First-principles data

formula, space group, case, functional, remark, result
PtLi8, I4/mmm, -, BEEF-vdW, -, electronic density of states near the Fermi level (within about 0.2 eV) 0.397 states/eV per atom
Zr-Al compound Zr₂Al₃, "Fdd2, orthorhombic", -3% biaxial strain in the (001) plane, LAK, -, electronic density of states near the Fermi level (within about 0.2 eV) 0.487 states/eV per atom; energy difference ΔE with respect to the unstrained lattice 27.99 meV/atom; average in-plane stress (tensile positive) -8.196 GPa
Ba₆Mn₂N₆O, "R3̄, rhombohedral", -, PBEsol, doubtful, magnetic moment 0.13 Bohr magnetons per atom
cadmium mercury sulfide (Cd₂HgS₃), "P3m1, trigonal", -, LDA, -, K0 65 GPa